formula & symmetry & theory & remark & formation energy [eV/atom] & lab value \\
\hline
SrTiO3 & I4/m & MACE-MPA-0 (machine-learned potential) & - & -3.16 & SrTiO3 (Pm-3m): formation enthalpy = -398.9 kcal/mol \\
La6C2InSb & Fm-3m & HSE06 & - & -0.58 & - \\
La2HfN2S2 & I4/mmm & r2SCAN & doubtful: it includes the strain energy of another functional's geometry & -2.23 & - \\
Ti$_{2}$WP$_{2}$ & P4/mbm, #127 & vdW-DF2 & - & -0.60 & - \\
CsCl-type lead(II) selenide & - & HSE06 & - & -0.34 & PbSe (Fm-3m): formation enthalpy = -25.1 kcal/mol (298 K, hot-zone calorimetry) \\
Hf2TiNi4Ge4 & Immm & MACE-MPA-0 (machine-learned potential) & - & -0.63 & - \\
RbNbCl$_{6}$ & C2/m, #12 & PBEsol & doubtful: it relaxed to a cell whose proportions differ from the given one's by over 8% & -1.55 & - \\
NaCuI$_{6}$ & P$\bar{1}$, #2 & HSE06 & - & -0.46 & - \\